Computed values

Calculations on hydrolytic cleavage of the silicon–carbon bond of the low-k organosilicate model compound Si(CH3)(OH)2-CH3 by H3O⁺ in aqueous acid (with 3 extra water molecules treated explicitly, 1 mol L⁻¹ etchant, via a dissociative pathway) with LC-ωPBE-D3(BJ)/SMD//B3LYP-D4 (remark: this method missed its lab check; the change with temperature is unreliable; probably too high, as the hydronium must stay beside the bond) yield a log10 of the Eyring rate per bond in s⁻¹ (80 °C, 1 mol/L of etchant) of -13.2 and a log10 of the Eyring rate per bond in s⁻¹ (160 °C, 1 mol/L of etchant) of -10.2.

With r²SCAN-D4/SMD//B3LYP-D4, we obtain for the aqueous oxidation of the Ge-H bond of GeH(GeH3)2-H (a cluster model of germanium) by Cl2 (3 further explicit waters, etchant at 1 mol/L, one-step oxidation) (remark: this method missed its lab check; the change with temperature is unreliable; rough, as its top isn't a saddle; ωB97M-V's barriers for Ge and SiGe are far above those from measured etch rates) a log10 of the Eyring rate per bond in s⁻¹ (80 °C, 1 mol/L of etchant) of 6.7.

Calculations on the aqueous oxidation of the Ge-H bond of Ge(GeH3)(SiH3)2-H (a cluster model of SiGe) by peracetic acid (3 further explicit waters, etchant at 1 mol/L, one-step oxidation) with ωB97M-V/C-PCM//B3LYP-D4 (remark: this method missed its lab check; the change with temperature is unreliable; B3LYP-D4 and ωB97M-V disagree, so the saddle may be misplaced; probably too high, as this functional overestimates saddles with a long O-O bond; ωB97M-V's barriers for Ge and SiGe are far above those from measured etch rates) yield a log10 of the Eyring rate per bond in s⁻¹ (80 °C, 1 mol/L of etchant) of -8.7.

Calculations on the neutral aqueous hydrolysis of SiH(OH)2-H at the Si–H bond (+3 explicit H2O, pure H2O, associative) with DLPNO-CCSD(T)/CBS//B3LYP-D4 plus ωB97M-V/SMD solvation (remark: this method missed its lab check; the change with temperature is unreliable) yield a log10 of the Eyring rate per bond in s⁻¹ (80 °C, in pure water) of -5.0 and a log10 of the Eyring rate per bond in s⁻¹ (160 °C, in pure water) of -3.3.

With ωB97M-V/C-PCM//B3LYP-D4, we obtain for the wet-etch step in which aqueous OH⁻ breaks the Si-O bond of the SiO2 cluster model Si(OSiH3)F2-OSiH3 (no added explicit waters, c(etchant) = 1 mol dm⁻³, via an associative pathway) (remark: this method missed its lab check; the change with temperature is unreliable; with so few waters the barrier may be far off) a log10 of the Eyring rate per bond in s⁻¹ (80 °C, 1 mol/L of etchant) of 2.5.

Calculations on H2F3⁻-mediated cleavage of the Si-O bond of Si(OH)2F-OH in water (3 additional explicit water molecules, 1 M etchant, associative mechanism) with PBE0-D3(BJ)/SMD//B3LYP-D4 (remark: this method missed its lab check; the change with temperature is unreliable) yield a log10 of the Eyring rate per bond in s⁻¹ (80 °C, 1 mol/L of etchant) of 6.1.

Calculations on Si-O bond scission in Si(CH3)(OH)2-OSi(OH)3 (low-k SiCOH cluster model) by aqueous HF2⁻ in the presence of NH4⁺ (explicit solvation by 3 extra waters, 1 molar etchant in preassociated form, associative channel) with ωB97M-V/C-PCM//B3LYP-D4 (remark: this method missed its lab check; the change with temperature is unreliable) yield a log10 of the Eyring rate per bond in s⁻¹ (80 °C, 1 mol/L of preassociated etchant) of 1.9.

Calculations on the Si–N bond-breaking reaction between HF and Si(NH2)2(OH)-NHSiH3 (silicon nitride in the cluster approximation) under aqueous conditions (no added explicit waters, c(etchant) = 1 mol dm⁻³, via an associative pathway) with PBE0-D3(BJ)/SMD//B3LYP-D4 (remark: this method missed its lab check; the change with temperature is unreliable; probably overstates the barrier, as another protonated group would leave first; ωB97M-V's Si-N barriers are far below those from measured etch rates) yield a log10 of the Eyring rate per bond in s⁻¹ (80 °C, 1 mol/L of etchant) of -2.9.

With ωB97M-V/C-PCM//B3LYP-D4, we obtain for the wet-etch step in which aqueous HF2⁻ breaks the Mo-O bond of the MoO3 cluster model MoO2(OH)-OMoO2OH (microsolvated by 4 extra waters, 1 mol/L etchant, metal binds the entering ligand first) (remark: this method missed its lab check; the change with temperature is unreliable; the metal has fewer neighbors than in many solids, so may react far more easily than its film; the metal may hold too few waters; ωB97M-V's barriers on metals are below measured ones; forms with a further bridge, which can be much lower, were left out) a log10 of the Eyring rate per bond in s⁻¹ (80 °C, 1 mol/L of etchant) of 7.3.

With r²SCAN-D4/SMD//B3LYP-D4, we obtain for wet-etch cleavage of the Si-C bond of SiF3-C6H5 by F⁻ in water (cluster stand-in for an as-deposited or plasma-exposed low-k film) (3 additional explicit water molecules, 1 M etchant, associative mechanism) (remark: this method missed its lab check; the change with temperature is unreliable) a log10 of the Eyring rate per bond in s⁻¹ (80 °C, 1 mol/L of etchant) of -1.9.

With LC-ωPBE-D3(BJ)/SMD//B3LYP-D4, we obtain for the aqueous cleavage of the Si-O bond of Si(OSiH3)2(O⁻)-OSiH3 (a cluster model of SiO2 in an alkali) by water (helped by H3PO4) (3 additional explicit water molecules, 1 M etchant, associative mechanism) (remark: this method missed its lab check; the change with temperature is unreliable) a log10 of the Eyring rate per bond in s⁻¹ (80 °C, 1 mol/L of etchant) of 4.6 and a log10 of the Eyring rate per bond in s⁻¹ (160 °C, 1 mol/L of etchant) of 5.9.

Calculations on Si–O bond cleavage in Si(OSiH3)3-OH (SiO2 cluster model) by HO2⁻ in aqueous solution with the anion's O–O bond left intact (3 additional explicit water molecules, 1 M etchant, associative mechanism) with ωB97M-V/C-PCM//B3LYP-D4 (remark: this method missed its lab check; the change with temperature is unreliable) yield a log10 of the Eyring rate per bond in s⁻¹ (80 °C, 1 mol/L of etchant) of 2.4.

With r²SCAN-D4/SMD//B3LYP-D4, we obtain for NH4⁺-assisted Si–N cleavage by aqueous HF2⁻ in the Si(CH3)3-NHSiH3 model of SiCN (extra explicit H2O: 3, etchant: 1 mol/L, preassociated, pathway: direct, no adduct) (remark: this method missed its lab check; the change with temperature is unreliable; ωB97M-V's Si-N barriers are far below those from measured etch rates) a log10 of the Eyring rate per bond in s⁻¹ (80 °C, 1 mol/L of preassociated etchant) of 2.2.

With LC-ωPBE-D3(BJ)/SMD//B3LYP-D4, we obtain for the aqueous cleavage of the Zn-O bond of Zn(OH)(H2O)2-OZn(OH)(H2O)2 (a cluster model of an oxide of In, Ga, Zn or Sn, such as IGZO or ITO) by NH2OH (by its O) (3 further explicit waters, etchant at 1 mol/L, a path on which the metal first binds the new group) (remark: this method missed its lab check; the change with temperature is unreliable; the metal has fewer neighbors than in many solids, so may react far more easily than its film; the metal may hold too few waters; ωB97M-V's barriers on metals are below measured ones; forms with a further bridge, which can be much lower, were left out) a log10 of the Eyring rate per bond in s⁻¹ (80 °C, 1 mol/L of etchant) of 7.7.

Calculations on the cleavage of the Si–O bond in the Al silicate model cluster SiF3-OAl(OH)2(H2O) by aqueous HF2⁻ (3 additional explicit water molecules, 1 M etchant, associative mechanism) with ωB97M-V/C-PCM//B3LYP-D4 (remark: this method missed its lab check; the change with temperature is unreliable; another path, with a much lower barrier, may be taken instead; the metal has fewer neighbors than in many solids, so may react far more easily than its film; the metal may hold too few waters; forms with a further bridge, which can be much lower, were left out) yield a log10 of the Eyring rate per bond in s⁻¹ (80 °C, 1 mol/L of etchant) of 6.2.

Calculations on the aqueous cleavage of the Si-C bond of SiF3-CH2OH (a cluster model of a low-k film, as made or after a plasma) by OH⁻ (3 further explicit waters, etchant at 1 mol/L, associative path) with r²SCAN-D4/SMD//B3LYP-D4 (remark: this method missed its lab check; the change with temperature is unreliable) yield a log10 of the Eyring rate per bond in s⁻¹ (80 °C, 1 mol/L of etchant) of -5.7.

Calculations on the attack of aqueous F⁻ that breaks the Si–Si bond of the SiGe cluster model Si(OH)3-Si(GeH3)3 (3 additional explicit water molecules, 1 M etchant, associative mechanism) with PBE0-D3(BJ)/SMD//B3LYP-D4 (remark: this method missed its lab check; the change with temperature is unreliable) yield a log10 of the Eyring rate per bond in s⁻¹ (80 °C, 1 mol/L of etchant) of 4.1.

With PBE0-D3(BJ)/SMD//B3LYP-D4, we obtain for aqueous W-O scission with the HF/H3O⁺ pair as the etchant (WO2(OH)-OWO2OH cluster for WO3) (via initial addition of the incoming ligand to the metal, 1 M etchant as a preformed complex, 3 added explicit waters) (remark: this method missed its lab check; rough, as its top isn't a saddle; the metal has fewer neighbors than in many solids, so may react far more easily than its film; the metal may hold too few waters; ωB97M-V's barriers on metals are below measured ones; forms with a further bridge, which can be much lower, were left out) a log10 of the Eyring rate per bond in s⁻¹ (25 °C, 1 mol/L of preassociated etchant) of 5.1.

Calculations on the aqueous cleavage of the Si-O bond of Si(C(CH3)3)(CH3)2-OSiH3 (a cluster model of a silylated oxide or low-k film) by HF with H3O⁺ (3 further explicit waters, etchant at 1 mol/L, its parts already together, direct path with no adduct) with ωB97M-V/C-PCM//B3LYP-D4 (remark: this method missed its lab check; the change with temperature is unreliable) yield a log10 of the Eyring rate per bond in s⁻¹ (80 °C, 1 mol/L of preassociated etchant) of -3.9.

Calculations on the wet-etch step in which aqueous HF2⁻ breaks the Ta-O bond of the Ta2O5 cluster model TaO(OH)2-OTaO(OH)2 (no additional explicit waters, 1 M etchant, path with the incoming group binding the metal first) with r²SCAN-D4/SMD//B3LYP-D4 (remark: this method missed its lab check; the change with temperature is unreliable; rough, as its top isn't a saddle; the metal has fewer neighbors than in many solids, so may react far more easily than its film; the metal may hold too few waters; with so few waters the barrier may be far off; ωB97M-V's barriers on metals are below measured ones; forms with a further bridge, which can be much lower, were left out) yield a log10 of the Eyring rate per bond in s⁻¹ (80 °C, 1 mol/L of etchant) of 5.6.

Calculations on F⁻-induced Ge–O bond scission in the GeO model cluster Ge(OH)-OGeOH in water (3 additional explicit water molecules, 1 M etchant, associative mechanism) with LC-ωPBE-D3(BJ)/SMD//B3LYP-D4 (remark: this method missed its lab check; the change with temperature is unreliable; counts from a minimum that may not be reached) yield a log10 of the Eyring rate per bond in s⁻¹ (80 °C, 1 mol/L of etchant) of 3.2.

With ωB97M-V/C-PCM//B3LYP-D4, we obtain for the aqueous cleavage of the Ge-H bond of Ge(GeH3)(SiH3)2-H (a cluster model of SiGe) by HF2⁻ (3 further explicit waters, etchant at 1 mol/L, direct path with no adduct) (remark: this method missed its lab check; the change with temperature is unreliable; ωB97M-V's barriers for Ge and SiGe are far above those from measured etch rates) a log10 of the Eyring rate per bond in s⁻¹ (80 °C, 1 mol/L of etchant) of -9.6.

With r²SCAN-D4/SMD//B3LYP-D4, we obtain for Si-Si scission by F⁻(aq) (Si model cluster: Si(SiH3)(OH)2-SiH3) (6 additional explicit water molecules, 1 M etchant, associative mechanism) (remark: this method missed its lab check; the change with temperature is unreliable) a log10 of the Eyring rate per bond in s⁻¹ (80 °C, 1 mol/L of etchant) of 5.8.

Calculations on oxidation of the Si-H bond of SiH2(SiH3)-H by H2O2 in F⁻-containing aqueous solution, SiH2(SiH3)-H modelling Si (3 extra explicit H2O, preassociated etchant at 1 mol/L, multistep oxidation) with DLPNO-CCSD(T)/CBS//B3LYP-D4 plus ωB97M-V/SMD solvation (remark: this method missed its lab check; the change with temperature is unreliable) yield a log10 of the Eyring rate per bond in s⁻¹ (80 °C, 1 mol/L of preassociated etchant) of -5.9.